Computed values

crystal; symmetry; case; method; remark; surface energy σ [J/m2]
TaWSi4; C2/m; (100) surface, 8.0 Å film; PET-MAD-S 1.6 (machine-learned potential); -; 2.03
MnCo2(0001); P-3m1; 11.8 Å film; r2SCAN; doubtful: it includes the strain energy of another functional's geometry; 2.40
alpha-titanium(III) oxide(0001); -; 9.3 Å film; MACE-MPA-0 (machine-learned potential); -; 1.19
B2 AlRu(110); -; 8.4 Å film; BLYP; doubtful: it includes the strain energy of another functional's geometry; 1.47
MoAl12(001); Im-3; 7.6 Å film; PBE; -; 1.13
HfZrN; Cmmm; (100) surface, 15.0 Å film; r2SCAN; -; 2.26
FePd; R-3m; (10-10) surface, 4.6 Å film; MEAM (force field); -; 1.95
CoNiSi4(11-20); R-3m; 5.6 Å film; PET-OMat-S (machine-learned potential); -; 1.52
RuCu2Al6(10-10); P-3m1; 10.6 Å film; PBE; -; 1.46
FeAs2 (iron diarsenide); Pnnm; (100) surface plane, 13.1 Å film; PBEsol; -; 2.39
NiCu2; Fm-3m; (111) surface, 9.5 Å film; MEAM (force field); -; 0.94
trigonal Te; P3121; (10-11) surface, 11.6 Å film; revTPSS; doubtful: it includes the strain energy of another functional's geometry; 0.47